At the r2SCAN level, hexagonal Cr2KSbO6 (space group #176) shows a computed E_g of 3.01 eV.
At the HSEsol level, hexagonal GaBS3 (space group #169) shows a computed E_g of 2.68 eV.
At the HSE06 level, orthorhombic Bi2Au3K3 (space group #64) shows a computed E_g of 1.29 eV.
At the HSE06 level, rhombohedral MoBa3O6 (space group #148) shows a computed E_g of 3.57 eV.